First-principles data

Compound	Symmetry	Method	net magnetic moment μ [μ_B/atom]
germanium	P4_32_12	r²SCAN	0.0
Ge2SiS6	Fdd2	r2SCAN+rVV10	0.0